Computed values

[rev-vdW-DF2] I atom adsorbed on Ru(0001) at an I precoverage of 4.9 nm⁻², 1.02 nm² cell: net QTAIM charge on the adsorbate = -0.18 e, work function change upon adsorption, ΔΦ = 0.07 eV, top harmonic vibrational frequency of the adsorbed species = 128 1/cm
[rev-vdW-DF2] Al(CH3)2 on Al-terminated RuAl(100) with 14.9 preadsorbed Al atoms per nm², 1.07 nm² cell (remark: the layer is metastable): net QTAIM charge on the adsorbate = 0.49 e, work function change upon adsorption, ΔΦ = 0.24 eV, top harmonic vibrational frequency of the adsorbed species = 3005 1/cm